Calculated properties

formula; symmetry; case; functional; remark; result
zirconium ditelluride; -; nanosheet, +1.5% in-plane biaxial strain; DFT (LDA); doubtful; strain energy 3.922 meV/atom
CPb3; P-4m2; +3% biaxial strain in the (001) plane; DFT-PBE; doubtful; strain energy 8.873 meV/atom
FeKSe2; C2/c; +3% biaxial strain parallel to (001); PET-OMat-S (machine-learned potential); not the ground state; "strain energy 4.013 meV/atom; average of the two in-plane principal stresses (tension taken as positive) 0.741 GPa"
trigonal tellurium; -; -2.25% axial strain along [11-20] at fixed cross-section; PET-OMAD-S (machine-learned potential); -; "strain energy 2.347 meV/atom; σ_uniaxial (tensile > 0) -1.013 GPa"
2H delafossite copper indium oxide; -; +3% [0001] uniaxial strain; AM05; -; strain energy 8.857 meV/atom
Mg6CdZnO8; P2/m; +1.5% biaxial strain in the (010) plane; DFT-PBEsol; -; "strain energy 4.174 meV/atom; average of the two in-plane principal stresses (tension taken as positive) 4.838 GPa"
ordered Sn0.5Ge0.5Te; Pmn2_1; -0.75% biaxial strain parallel to (010); rVV10; -; "strain energy 0.865 meV/atom; average of the two in-plane principal stresses (tension taken as positive) -0.555 GPa"
BMgNaO3; C2/c; +1% [100] uniaxial strain; DFT-PBEsol; -; "strain energy 0.619 meV/atom; σ_uniaxial (tensile > 0) 1.965 GPa"
Ag2Cu3PdSn2; Pm; under +3% shear between [010] and [001]; PET-OMAD-S (machine-learned potential); -; "strain energy 1.907 meV/atom; τ_shear 1.289 GPa"
HfO5W; Pm; -2% biaxial strain parallel to (010); PET-OMat-S (machine-learned potential); -; "strain energy 14.91 meV/atom; average of the two in-plane principal stresses (tension taken as positive) -8.587 GPa"
In7NP3As3; Imm2; +0.75% biaxial strain in the (001) plane; DFT-PBEsol; -; "strain energy 0.688 meV/atom; average of the two in-plane principal stresses (tension taken as positive) 0.625 GPa"
LaScB2O6; R-3; +1.5% uniaxial strain along [11-20], other dimensions held; DFT-r2SCAN; -; "strain energy 1.947 meV/atom; σ_uniaxial (tensile > 0) 4.030 GPa"
ordered Ge0.25Sn0.75S1.25Se0.75; Pm; +1.6% biaxial strain parallel to (001); PET-MAD-S 1.6+D3(BJ) (machine-learned potential); -; "strain energy 5.552 meV/atom; average of the two in-plane principal stresses (tension taken as positive) 2.342 GPa"
NbNiAl2; I-4m2; +4.5% shear strain between [110] and [001]; MACE-MPA-0 (machine-learned potential); -; "strain energy 4.575 meV/atom; τ_shear 2.213 GPa"
Al2CoCu; Cmme; +3% biaxial strain parallel to (001); EAM (force field); doubtful: it relaxed to a cell whose proportions differ from the given one's by over 8%; "strain energy 12.98 meV/atom; average of the two in-plane principal stresses (tension taken as positive) 4.959 GPa"
MnPt5Ni6; P4/mmm; -2% biaxial strain in the (001) plane; PET-OMat-S (machine-learned potential); -; "strain energy 8.408 meV/atom; average of the two in-plane principal stresses (tension taken as positive) -5.357 GPa"
TaW4Nb3; Cmmm; +6.75% shear strain between [001] and [010]; PET-OMat-S (machine-learned potential); -; "strain energy 21.44 meV/atom; τ_shear 6.167 GPa"
Pd5Pt3Si8; Pm; under +1.2% shear between [001] and [010]; SevenNet-l3i5 (machine-learned potential); -; "strain energy 0.238 meV/atom; τ_shear 0.414 GPa"
Zn2SnSiO6; R3; +2.4% biaxial strain in the (0001) plane, other dimensions held; rigid-ion Morse (force field); -; "strain energy 15.53 meV/atom; average of the two in-plane principal stresses (tension taken as positive) 9.504 GPa"
ordered Ga0.6Al0.4Sb; R3m; +1.5% [11-20] uniaxial strain; MACE-MPA-0 (machine-learned potential); -; "strain energy 1.416 meV/atom; σ_uniaxial (tensile > 0) 1.008 GPa"
GaIn2O6Sc; R3; +3% biaxial strain parallel to (10-10); DFT-PBEsol; doubtful; strain energy 15.87 meV/atom
AsGa2InN2; P3m1; -2% biaxial strain parallel to (11-20); PET-MAD-S 1.6 (machine-learned potential); -; "strain energy 9.233 meV/atom; average of the two in-plane principal stresses (tension taken as positive) -4.688 GPa"
tetragonal SrTiO3; I4/mcm; +4.5% shear strain between [110] and [001]; PET-OMAD-S (machine-learned potential); -; "strain energy 7.716 meV/atom; τ_shear 4.772 GPa"
ScTaC2; P63/mmc; +1% biaxial strain in the (11-20) plane; PET-OMat-S (machine-learned potential); -; "strain energy 3.243 meV/atom; average of the two in-plane principal stresses (tension taken as positive) 4.330 GPa"